DFT results

* Rb2LiAlF6 (space group P-3m1): r²SCAN harmonic average of the effective mass of holes over crystal directions 6.763 mₑ